We ran MS2 on ThCr2Si2-type Pd$_{2}$BaAs$_{2}$ (started as I4/mmm) and found that its density of states within about 0.2 eV of the Fermi energy is 0.422 states/eV per atom.